Calculated properties

Sn4Te3Se [Pm-3m] by PET-OMAD-S (machine-learned potential) (remark: doubtful: the cell and its end members may not have kept one structure) => ΔE$_{mix}$ vs. Fm$\bar{3}$m SnTe and Fm$\bar{3}$m SnSe 23.18 meV/atom
Zn2SSe [P-4m2], +1.5% biaxial strain in the (001) plane by PBEsol (remark: without LO-TO splitting) => highest Γ-point phonon frequency 282 cm-1
2H-AgCoO2 [P63/mmc] by PBE => average volume per atom 11.3 Å3/atom
antifluorite Mg2Ge [Fm-3m] by LDA => average volume per atom 20.7 Å3/atom
body-centered cubic niobium, under 6 GPa by PBEsol => length of lattice vector a 3.241 angstrom, volumetric mass density 9.064 g/cm³, nearest-neighbor distance averaged over all atoms 2.807 angstrom, shortest Nb–X distance (X in the first shell) 2.807 angstrom, longest Nb bond length in the first coordination shell 2.807 angstrom, relative volume change -3.018 %; vs observed: Nb (bcc, Im-3m) at ambient pressure: density = 8.58 g/cm³ (293 K, X-ray diffraction); Nb (cubic, Im-3m) at ambient pressure: a = 3.301 Å
ordered Cs$_{0.75}$K$_{0.25}$Cl [No. 221] by PBEsol => Voigt–Reuss–Hill shear modulus 7.13 GPa, aggregate Young's modulus Y (VRH) 18.51 GPa, ω$_{max}$(Γ) of the simulation cell 123.0 cm-1, ΔE$_{mix}$ vs. Fm$\bar{3}$m KCl and Fm$\bar{3}$m CsCl 24.26 meV/atom, isotropic Poisson ratio (VRH) 0.298, longitudinal sound speed in the polycrystalline material 2.839 km s⁻¹
HfN$_{2}$Ta [No. 187] by PBEsol => formation enthalpy -1.54 eV/atom
wurtzite MgSe [P63mc] by SCAN => computed smallest valence-to-conduction band gap at the same k-point 3.354 eV; vs observed: MgSe (zincblende, F-43m): band gap = 4.0 eV
B2 ScAg [Pm-3m], at 2.5 GPa by r2SCAN => average DOS within approximately ±0.2 eV of the Fermi level 0.695 states/eV per atom, mean carrier speed at the Fermi energy 5.321 10⁵ m/s, polarization-averaged intraband plasma energy 5.456 eV, ρ × λ (directional average) 9.729 10⁻¹⁶ Ω m²
beta-cobalt aluminide, under biaxial strain of -1.5% in the (001) plane by PET-OMAD-S (machine-learned potential) => strain-induced change in total energy 4.639 meV/atom, mean biaxial stress (tension positive) -4.273 GPa
zinc-blende aluminum phosphide [No. 216] by HSE06 => computed smallest valence-to-conduction band gap at the same k-point 4.236 eV; vs observed: smallest direct gap = 3.6 eV (298 K, at zone centre)
lithium zinc nitride [No. 216] by PET-OMAD-S (machine-learned potential) => B$_{0}$ 123 GPa
zinc-blende beryllium sulfide by PBEsol => Voigt–Reuss–Hill shear modulus 66.10 GPa, aggregate Young's modulus Y (VRH) 161.5 GPa, C$_{11}$ 159.8 GPa, C$_{12}$ 65.33 GPa, C$_{44}$ 82.79 GPa, ω$_{max}$(Γ) of the simulation cell 661.5 cm-1
B3 beryllium selenide by HSE06@PBE => computed E$_{gap}$ 3.44 eV; vs observed: band gap = 4.0 eV
AgPtRuTi [No. 216] by r2SCAN => lowest optical-branch frequency at the BZ center (negative for an imaginary mode) 134.2 cm-1
ordered Sc$_{0.5}$In$_{0.5}$N [No. 129], superlattice period 2 + 2 by LDA (remark: doubtful: the gap is so narrow that the bands may be inverted) => harmonic average of the effective mass of holes over crystal directions 0.491 m0